Computed values

We ran HSE06 on H3 Li2 Na1 (space group C2/m) and found that its calculated minimum direct band gap is 4.80 eV.

We ran r²SCAN on F2 Mg1 (space group I4_1/amd) and found that its net magnetization is 0.00 μB/atom.